Calculated properties

AlN (space group P63mc), wurtzite structure, in tension along [2-1-13], other stresses relaxed
functional: r2SCAN
lateral strain normal to both the tensile axis and [01-10] at 1% elongation: -0.3 %
lateral strain normal to both the tensile axis and [01-10] at 2.5% elongation: -0.7 %
lateral strain normal to both the tensile axis and [01-10] at 5% elongation: -1.5 %
lateral strain normal to both the tensile axis and [01-10] at 7.5% elongation: -2.3 %
lateral strain normal to both the tensile axis and [01-10] at 10% elongation: -3.2 %
lateral strain normal to both the tensile axis and [01-10] at 12.5% elongation: -4.2 %

BAs (space group F-43m), in tension along [100], other stresses relaxed
functional: r2SCAN
lateral strain normal to both the tensile axis and [010] at 30% elongation: -1.0 %
lateral strain normal to both the tensile axis and [010] at 32.5% elongation: -1.0 %
lateral strain normal to both the tensile axis and [010] at 35% elongation: -1.0 %
lateral strain normal to both the tensile axis and [010] at 37.5% elongation: -1.4 %

N1 Nb1 (space group Fm-3m), in tension along [100], other stresses relaxed
functional: r2SCAN
remark: in r2SCAN the structure is unstable, or nearly so, even before it's strained
transverse strain ε_[010] under an applied tensile strain of 15%: -2.5 %

NiAl (space group Pm-3m), under a constant hydrostatic pressure of 8 GPa, in tension along [100], other stresses relaxed, stress and strain counted from the hydrostatic state
functional: r2SCAN
transverse strain ε_[010] under an applied tensile strain of 1%: -0.4 %
transverse strain ε_[010] under an applied tensile strain of 2.5%: -1.0 %
transverse strain ε_[010] under an applied tensile strain of 5%: -1.9 %
transverse strain ε_[010] under an applied tensile strain of 7.5%: -2.9 %
transverse strain ε_[010] under an applied tensile strain of 10%: -3.8 %
transverse strain ε_[010] under an applied tensile strain of 12.5%: -4.7 %

Mo (space group Im-3m), in compression along [111], other stresses relaxed
functional: r2SCAN
remark: past the first instability in r2SCAN
lateral strain ε_lat normal to the plane containing the load axis and [1-10] at 12% longitudinal compressive strain: 4.2 %
lateral strain ε_lat normal to the plane containing the load axis and [1-10] at 14% longitudinal compressive strain: 5.1 %
lateral strain ε_lat normal to the plane containing the load axis and [1-10] at 16% longitudinal compressive strain: 6.0 %
lateral strain ε_lat normal to the plane containing the load axis and [1-10] at 18% longitudinal compressive strain: 7.2 %
lateral strain ε_lat normal to the plane containing the load axis and [1-10] at 20% longitudinal compressive strain: 8.5 %
lateral strain ε_lat normal to the plane containing the load axis and [1-10] at 22% longitudinal compressive strain: 9.6 %

Cu (space group Fm-3m), in tension along [221], other stresses relaxed
functional: r2SCAN
transverse strain ε_[1-10] under an applied tensile strain of 1%: 0.0 %
transverse strain ε_[1-10] under an applied tensile strain of 2.5%: 0.2 %
transverse strain ε_[1-10] under an applied tensile strain of 5%: 0.5 %
transverse strain ε_[1-10] under an applied tensile strain of 6.2%: 0.9 %
transverse strain ε_[1-10] under an applied tensile strain of 7.5%: 1.4 %
transverse strain ε_[1-10] under an applied tensile strain of 10%: 3.6 %

Co1 Si2 (space group Fm-3m), fluorite-type structure, in compression along [111], other stresses relaxed
functional: r2SCAN
remark: past the first instability in r2SCAN
lateral strain ε_lat normal to the plane containing the load axis and [1-10] at 8% longitudinal compressive strain: 2.3 %
lateral strain ε_lat normal to the plane containing the load axis and [1-10] at 10% longitudinal compressive strain: 2.8 %
lateral strain ε_lat normal to the plane containing the load axis and [1-10] at 12% longitudinal compressive strain: 3.5 %
lateral strain ε_lat normal to the plane containing the load axis and [1-10] at 14% longitudinal compressive strain: 4.0 %
lateral strain ε_lat normal to the plane containing the load axis and [1-10] at 16% longitudinal compressive strain: 4.6 %
lateral strain ε_lat normal to the plane containing the load axis and [1-10] at 18% longitudinal compressive strain: 5.4 %

Al1 Ru1 (space group Pm-3m), in compression along [110], other stresses relaxed
functional: r2SCAN
remark: run without spin, though a magnetic state lies lower at the highest stress; past the first instability in r2SCAN
lateral strain ε_lat normal to the plane containing the load axis and [001] at 12% longitudinal compressive strain: 2.6 %
lateral strain ε_lat normal to the plane containing the load axis and [001] at 14% longitudinal compressive strain: 3.6 %
lateral strain ε_lat normal to the plane containing the load axis and [001] at 15% longitudinal compressive strain: 4.1 %
lateral strain ε_lat normal to the plane containing the load axis and [001] at 16% longitudinal compressive strain: 4.8 %

Nb (space group Im-3m), in tension along [100], other stresses relaxed
functional: r2SCAN
transverse strain ε_[010] under an applied tensile strain of 1%: -0.3 %
transverse strain ε_[010] under an applied tensile strain of 2.5%: -0.8 %
transverse strain ε_[010] under an applied tensile strain of 5%: -1.6 %

In1 P1 (space group F-43m), in tension along [100], other stresses relaxed
functional: r2SCAN
transverse strain ε_[010] under an applied tensile strain of 15%: -4.2 %
transverse strain ε_[010] under an applied tensile strain of 17.5%: -4.7 %
transverse strain ε_[010] under an applied tensile strain of 20%: -5.1 %
transverse strain ε_[010] under an applied tensile strain of 22.5%: -5.5 %
transverse strain ε_[010] under an applied tensile strain of 25%: -5.8 %
transverse strain ε_[010] under an applied tensile strain of 27.5%: -6.1 %

CoAl (space group Pm-3m), in tension along [111], other stresses relaxed
functional: r2SCAN
remark: run without spin, though a magnetic state lies lower at the highest stress
lateral strain normal to both the tensile axis and [1-10] at 15% elongation: -2.6 %
lateral strain normal to both the tensile axis and [1-10] at 17.5% elongation: -3.1 %
lateral strain normal to both the tensile axis and [1-10] at 20% elongation: -3.5 %
lateral strain normal to both the tensile axis and [1-10] at 22.5% elongation: -4.0 %
lateral strain normal to both the tensile axis and [1-10] at 25% elongation: -4.4 %
lateral strain normal to both the tensile axis and [1-10] at 27.5% elongation: -4.8 %

Si (space group Fd-3m), ordered alloy formed by replacing 1 out of every 16 Si atoms with O, neutral Si15O cell of symmetry Imm2, in tension along [111], other stresses relaxed
functional: r2SCAN
remark: the cell distorts with no load, and only one orientation of that was followed
lateral strain normal to both the tensile axis and [01-1] at 15% elongation: -1.6 %
lateral strain normal to both the tensile axis and [01-1] at 17.5% elongation: -1.7 %
lateral strain normal to both the tensile axis and [01-1] at 20% elongation: -1.6 %
lateral strain normal to both the tensile axis and [01-1] at 22.5% elongation: -1.4 %

Rh (space group Fm-3m), in tension along [100], other stresses relaxed
functional: r2SCAN
remark: run without spin, though a magnetic state lies lower at the highest stress; past the first instability in r2SCAN
lateral strain normal to both the tensile axis and [010] at 12.5% elongation: -3.0 %
lateral strain normal to both the tensile axis and [010] at 15% elongation: -3.6 %
lateral strain normal to both the tensile axis and [010] at 17.5% elongation: -4.2 %
lateral strain normal to both the tensile axis and [010] at 20% elongation: -4.7 %
lateral strain normal to both the tensile axis and [010] at 22.5% elongation: -5.1 %
lateral strain normal to both the tensile axis and [010] at 25% elongation: -5.5 %

Si2 W1 (space group I4/mmm), C11b structure, under a constant hydrostatic pressure of 8 GPa, in tension along [100], other stresses relaxed, stress and strain counted from the hydrostatic state
functional: r2SCAN
transverse strain ε_[010] under an applied tensile strain of 1%: -0.2 %
transverse strain ε_[010] under an applied tensile strain of 2.5%: -0.6 %
transverse strain ε_[010] under an applied tensile strain of 5%: -1.3 %
transverse strain ε_[010] under an applied tensile strain of 7.5%: -1.8 %
transverse strain ε_[010] under an applied tensile strain of 10%: -2.5 %
transverse strain ε_[010] under an applied tensile strain of 12.5%: -3.2 %

Ir (space group Fm-3m), in compression along [110], other stresses relaxed
functional: r2SCAN
remark: past the first instability in r2SCAN
ε_trans along [001] at ε_axial = −12%: 5.4 %
ε_trans along [001] at ε_axial = −14%: 7.1 %
ε_trans along [001] at ε_axial = −16%: 9.8 %
ε_trans along [001] at ε_axial = −17.4%: 13.4 %
ε_trans along [001] at ε_axial = −18%: 15.2 %
ε_trans along [001] at ε_axial = −18.5%: 18.3 %

As1 Ga1 (space group F-43m), under a constant hydrostatic tension of 2 GPa, in tension along [111], other stresses relaxed, stress and strain counted from the hydrostatic state
functional: r2SCAN
lateral strain normal to both the tensile axis and [1-10] at 1% elongation: -0.1 %
lateral strain normal to both the tensile axis and [1-10] at 2.5% elongation: -0.3 %
lateral strain normal to both the tensile axis and [1-10] at 5% elongation: -0.6 %
lateral strain normal to both the tensile axis and [1-10] at 7.5% elongation: -0.8 %
lateral strain normal to both the tensile axis and [1-10] at 10% elongation: -0.9 %
lateral strain normal to both the tensile axis and [1-10] at 12.5% elongation: -1.0 %

W (space group Im-3m), in compression along [111], other stresses relaxed
functional: r2SCAN
remark: past the first instability in r2SCAN
lateral strain ε_lat normal to the plane containing the load axis and [1-10] at 30% longitudinal compressive strain: 12.7 %

Al (space group Fm-3m), under a constant hydrostatic pressure of 8 GPa, in tension along [111], other stresses relaxed, stress and strain counted from the hydrostatic state
functional: r2SCAN
transverse strain ε_[1-10] under an applied tensile strain of 15%: -2.6 %
transverse strain ε_[1-10] under an applied tensile strain of 17.5%: -2.8 %

Ge (space group Fd-3m), under a constant hydrostatic pressure of 4 GPa, in tension along [100], other stresses relaxed, stress and strain counted from the hydrostatic state
functional: r2SCAN
lateral strain normal to both the tensile axis and [010] at 1% elongation: -0.3 %
lateral strain normal to both the tensile axis and [010] at 2.5% elongation: -0.7 %
lateral strain normal to both the tensile axis and [010] at 5% elongation: -1.3 %
lateral strain normal to both the tensile axis and [010] at 7.5% elongation: -1.9 %
lateral strain normal to both the tensile axis and [010] at 10% elongation: -2.4 %
lateral strain normal to both the tensile axis and [010] at 12.5% elongation: -2.8 %

Al2 O3 (space group R-3c), corundum-type structure, in tension along [10-1-1], other stresses relaxed
functional: r2SCAN
lateral strain normal to both the tensile axis and [-12-10] at 11.2% elongation: -1.8 %
lateral strain normal to both the tensile axis and [-12-10] at 12.5% elongation: -1.9 %

C (space group P63/mmc), graphitic structure, in tension along [2-1-10], other stresses relaxed
functional: r²SCAN+rVV10
transverse strain ε_[0001] under an applied tensile strain of 25%: -1.6 %
transverse strain ε_[0001] under an applied tensile strain of 27.5%: -2.4 %
transverse strain ε_[0001] under an applied tensile strain of 30%: -3.2 %
transverse strain ε_[0001] under an applied tensile strain of 32.5%: -3.9 %
transverse strain ε_[0001] under an applied tensile strain of 35%: -4.2 %
transverse strain ε_[0001] under an applied tensile strain of 37.5%: -4.8 %

Si3N4 (space group P63/m), β-Si3N4-type structure, in tension along [10-10], other stresses relaxed
functional: r2SCAN
transverse strain ε_[0001] under an applied tensile strain of 22.5%: -0.9 %

Ga1 N1 (space group P63mc), ordered alloy formed by replacing 1 out of every 2 Ga atoms with Sc, wurtzite structure, neutral GaScN2 cell of symmetry P3m1, Sc fills whole (0001) planes, in tension along [0001], other stresses relaxed
functional: r2SCAN
transverse strain ε_[2-1-10] under an applied tensile strain of 15%: -3.1 %
transverse strain ε_[2-1-10] under an applied tensile strain of 17.5%: -3.2 %
transverse strain ε_[2-1-10] under an applied tensile strain of 18.9%: -3.2 %
transverse strain ε_[2-1-10] under an applied tensile strain of 20%: -3.2 %
transverse strain ε_[2-1-10] under an applied tensile strain of 21.2%: -3.2 %
transverse strain ε_[2-1-10] under an applied tensile strain of 22.5%: -3.1 %

CaF2 (space group Fm-3m), fluorite-type structure, in tension along [100], other stresses relaxed
functional: r2SCAN
remark: past the first instability in r2SCAN
transverse strain ε_[010] under an applied tensile strain of 12.5%: -2.1 %
transverse strain ε_[010] under an applied tensile strain of 15%: -2.4 %
transverse strain ε_[010] under an applied tensile strain of 17.5%: -2.6 %
transverse strain ε_[010] under an applied tensile strain of 20%: -2.7 %
transverse strain ε_[010] under an applied tensile strain of 22.5%: -2.8 %
transverse strain ε_[010] under an applied tensile strain of 25%: -2.8 %

Ru (space group P63/mmc), in compression along [0001], other stresses relaxed
functional: r2SCAN
lateral strain ε_lat normal to the plane containing the load axis and [2-1-10] at 0.8% longitudinal compressive strain: 0.2 %
lateral strain ε_lat normal to the plane containing the load axis and [2-1-10] at 2% longitudinal compressive strain: 0.5 %
lateral strain ε_lat normal to the plane containing the load axis and [2-1-10] at 4% longitudinal compressive strain: 1.1 %
lateral strain ε_lat normal to the plane containing the load axis and [2-1-10] at 6% longitudinal compressive strain: 1.8 %
lateral strain ε_lat normal to the plane containing the load axis and [2-1-10] at 8% longitudinal compressive strain: 2.7 %
lateral strain ε_lat normal to the plane containing the load axis and [2-1-10] at 10% longitudinal compressive strain: 3.8 %

C1 Si1 (space group P63mc), 4H polytype, in compression along [0001], other stresses relaxed
functional: r2SCAN
lateral strain ε_lat normal to the plane containing the load axis and [2-1-10] at 21.5% longitudinal compressive strain: 4.9 %
lateral strain ε_lat normal to the plane containing the load axis and [2-1-10] at 22% longitudinal compressive strain: 5.1 %

TiSi2 (space group Fddd), C54 structure, axes b < a < c, in tension along [001], other stresses relaxed
functional: r2SCAN
remark: past the first instability in r2SCAN
transverse strain ε_[100] under an applied tensile strain of 10%: -0.7 %
transverse strain ε_[100] under an applied tensile strain of 12.5%: -1.0 %
transverse strain ε_[100] under an applied tensile strain of 15%: -1.3 %
transverse strain ε_[100] under an applied tensile strain of 17.5%: -1.5 %
transverse strain ε_[100] under an applied tensile strain of 20%: -2.0 %
transverse strain ε_[100] under an applied tensile strain of 22.5%: -2.4 %

Mg1 O1 (space group Fm-3m), in tension along [110], other stresses relaxed
functional: r2SCAN
transverse strain ε_[001] under an applied tensile strain of 15%: -4.3 %

Ta (space group Im-3m), in tension along [110], other stresses relaxed
functional: r2SCAN
remark: past the first instability in r2SCAN
transverse strain ε_[001] under an applied tensile strain of 40%: -8.4 %

Ga2O3 (space group C2/m), β-gallia-type structure, axes b < c < a, β = 104°, in compression along [010], other stresses relaxed
functional: r2SCAN
remark: past the first instability in r2SCAN
ε_trans along [100] at ε_axial = −12%: 5.9 %
ε_trans along [100] at ε_axial = −14%: 6.8 %
ε_trans along [100] at ε_axial = −16%: 7.7 %
ε_trans along [100] at ε_axial = −18%: 8.6 %
ε_trans along [100] at ε_axial = −20%: 9.3 %
ε_trans along [100] at ε_axial = −22%: 10.2 %

Li1 O3 Ta1 (space group R3c), LiNbO3-type structure, in tension along [10-10], other stresses relaxed
functional: r2SCAN
transverse strain ε_[-12-10] under an applied tensile strain of 10%: -0.8 %

TiN (space group Fm-3m), in compression along [100], other stresses relaxed
functional: r2SCAN
lateral strain ε_lat normal to the plane containing the load axis and [010] at 12% longitudinal compressive strain: 2.8 %